Sn2Ag4Se5 (P-1, #2), S substitutional on Se (S_Se) (next to 6 Sn), sublattice concentration 1/15 / r2SCAN / N(E) within ~0.4 eV of EF: 0.463 states/eV per atom
ordered Ba2Si0.5Ge0.5Te4 (Pm, #6) / r2SCAN / mean separation ⟨d⟩ between silicon and its 4 closest neighbors: 2.513 Å / mean separation ⟨d⟩ between germanium and its 4 closest neighbors: 2.580 Å
Hf5ZrIr4Cu2 (C2/m) / PBEsol (remark: doubtful: it relaxed to a cell whose proportions differ from the given one's by over 8%) / atomic volume: 16.9 Å^3/atom
GaIr2Mn2Ti2Si (P-4m2, #115), Al substitutional on Si (Al_Si), sublattice concentration 1/4 / r2SCAN (remark: doubtful: it includes the strain energy of another functional's geometry) / substitutional energy: -0.15 eV
SnZn5Y6 (Immm, #71), neutral Y vacancy (V_Y) (next to 2 Sn, 6 Y and 6 Zn), 24-atom simulation cell / LDA / N(E) within ~0.4 eV of EF: 0.833 states/eV per atom
CdI2 (R-3m, #166) / rVV10 / hole eff. mass (directional harmonic avg.): 1.224 m_e
PtPS (P213), Br substituting for S, 1 in 16 / r2SCAN+SOC / N(E) within ~0.4 eV of EF: 0.440 states/eV per atom
Sr2CoO2Cl2 (I4/mmm) / PBEsol (remark: doubtful: two programs disagree under PBEsol) / N(E) within ~0.4 eV of EF: 0.424 states/eV per atom
VMnYSi2 (I-4m2, #119) / r2SCAN (remark: doubtful) / heat of formation: -0.68 eV per atom
Cr2La2C3 (C2/m, #12) / HSE06 / N(E) within ~0.4 eV of EF: 0.452 states/eV per atom
Sc8Si3Te4Se (R-3m, #166), neutral Sc vacancy (V_Sc) (next to 1 Se, 2 Si and 3 Te), 32-atom simulation cell / HSE06 / N(E) within ~0.4 eV of EF: 0.184 states/eV per atom
WTa(311) slab (Fd-3m, #227), 5.8 Å thick layer / PBEsol / γ_surf: 3.74 J/m²
Rh6SrGeAs3 (P-6m2, #187), neutral Sr interstitial (Sr_i), 33-atom supercell, referenced to the pure elements / PET-MAD-S 1.6 (machine-learned potential) / formation enthalpy: 6.92 eV
In2Zr9Mg (P4/mmm, #123) / HSE06 / N(E) within ~0.4 eV of EF: 0.743 states/eV per atom
Sc2SbTe (R3m), (11-20) surface, 6.0 Å film / PBEsol / WF: 3.92 eV
cassiterite (SnO2), (101) surface plane, 10.7 Å thick layer / WC / calculated bandgap: 0.77 eV [lab value: bulk SnO2 (P42/mnm): band gap 3.5 eV (approximate)]